- Mo3Ta (space group Immm): PBEsol + spin-orbit coupling phonon energy at 50% accumulation of the 77 K electrical resistivity 22 meV
- scheelite hafnium germanate, Ge 3d5/2 photoelectron line: HSE06 VBM-referenced binding energy (BE) 28.37 eV
- MgCa2SbAs (space group Cmc21): r2SCAN+rVV10 and r2SCAN effective LO phonon energy ħω_LO 28 meV
- In6Ba4O13 (space group Iba2): r2SCAN (remark: signs depend on the cell's orientation) linear electrooptic coefficient r23 (ionic term) 1.19 pm/V, linear electrooptic coefficient r42 (ionic term) 0.57 pm/V, linear electrooptic coefficient r33 (ionic term) -1.48 pm/V, linear electrooptic coefficient r51 (ionic term) 0.38 pm/V, linear electrooptic coefficient r13 (ionic term) 0.33 pm/V
- CaTi2O5 (space group Pmmn): r2SCAN per-axis rms displacement of Ca atoms from equilibrium at 0 K 0.050 angstrom, per-axis rms displacement of Ti atoms from equilibrium at 0 K 0.039 angstrom, per-axis rms displacement of O atoms from equilibrium at 0 K 0.058 angstrom
- Ce2Br5 (space group P21/m): r2SCAN+U formation enthalpy -2.2 eV/atom
- AlSmGe (space group I41md): r2SCAN + spin-orbit coupling (remark: The undoped crystal's own electrons and holes change the coefficient by 10 μV/K or more up to 10²⁰ per cm³ at 300 K, up to 10²⁰ at 600 K and up to 10²¹ at 900 K, and the second set's often at heavier doping and lower temperature too. Those values, of which some even have their sign reversed, hang on the overlap, and on giving electrons and holes the same relaxation time. r2SCAN can close a real gap. In the DFT code and without spin-orbit coupling, HSE06 gives these bands no gap) relaxation-time-normalized electrical conductivity of the undoped crystal at 300 K 25 ×10¹⁸ per Ω m s, relaxation-time-normalized electrical conductivity of the undoped crystal at 600 K 37 ×10¹⁸ per Ω m s, relaxation-time-normalized electrical conductivity of the undoped crystal at 900 K 55 ×10¹⁸ per Ω m s
- tetragonal palladium monoxide, CB electrons: r2SCAN + spin-orbit coupling (remark: The undoped crystal's own electrons and holes change the coefficient by 10 μV/K or more up to 10²¹ per cm³ at 300 K, up to 10²¹ at 600 K and up to 10²¹ at 900 K, and the second set's often at heavier doping and lower temperature too. Those values, of which some even have their sign reversed, hang on the overlap, and on giving electrons and holes the same relaxation time. r2SCAN can close a real gap) thermoelectric power at 300 K and a carrier density of 1e+18 cm⁻³ 17 uV/K, thermoelectric power at 300 K and a carrier density of 1e+19 cm⁻³ 17 uV/K, thermoelectric power at 300 K and a carrier density of 1e+20 cm⁻³ 11 uV/K, thermoelectric power at 300 K and a carrier density of 1e+21 cm⁻³ -29 uV/K